Computed values

According to r2SCAN (on a learned potential's structures, which DFT didn't relax again where its forces were small, with any size correction from that potential's own relaxations), cubic CaSiO3 perovskite (remark: here with no correction for the supercell's size) has a 3D O vacancy migration barrier of 0.30 eV.